Calculated properties

Calculations on cubic InFe₄Ti [F-43m, cubic] (biaxial ε∥ = +0.8%, (111) plane) with GGA-PBEsol (remark: doubtful) yield an E(ε) − E(0) of 1.646 meV atom⁻¹ and a mean in-plane normal stress in the tension-positive convention of 2.649 GPa.
Calculations on orthorhombic GaInS₃ [Cmc2₁, orthorhombic] (-0.5% [001] uniaxial strain) with PET-OMAD-S+D3(BJ) (machine-learned potential) yield an E(ε) − E(0) of 0.175 meV atom⁻¹ and a uniaxial stress (+ tensile, − compressive) of -0.540 GPa.
Calculations on cubic CoCa₈ [Fm-3m, cubic] (+1.5% strain along the [110] axis, no transverse cell relaxation) with r2SCAN meta-GGA yield an E(ε) − E(0) of 1.022 meV atom⁻¹ and a uniaxial stress (+ tensile, − compressive) of 0.531 GPa.
Calculations on orthorhombic Mg₄Ba₄AsP₃O₂ [Amm2, orthorhombic] (biaxial ε∥ = -3%, (010) plane) with GGA-PBEsol (remark: doubtful: two programs disagree under PBEsol) yield an E(ε) − E(0) of 17.81 meV atom⁻¹.